First-principles data

HSE06 on r2SCAN geometries predicts that an O atom (bonded to 2 Ga and 1 Zn; 3.77 Å from the defect) at interstitial H (charge +1; as a hydroxyl; nearest metals In at 2.6 Å, In at 2.7 Å, Ga at 3.0 Å, Ga at 3.0 Å and Zn at 3.4 Å) in amorphous InGaZnO4 (remark: such values missed their lab check; a learned potential made the glass) has a quadrupole coupling C_Q of ¹⁷O of 4.59 MHz.